{"compound": "beta-Si3N4", "system": "C–B defect pair (C(Si)–B(Si)), N↑ − N↓ equivalent to 2 μB at q = +1 and 1 μB at q = 0, higher-lying local minimum at q = 0", "method": "HISS", "remark": "such values missed their lab check", "free-to-bound emission linewidth at 0 K (electron capture in charge state +1) [eV]": 0.72}
{"compound": "m-HfO2", "system": "H–W defect pair (H(i)–W(Hf)), N↑ − N↓ equivalent to 2 μB at q = +1 and 1 μB at q = 0, higher-lying local minimum at q = +1", "method": "DD-r2SCAN", "remark": "one vibration describes it poorly; the host also self-traps holes; such values missed their lab check", "PL FWHM (0 K, hole capture, initial charge 0) [eV]": 0.52}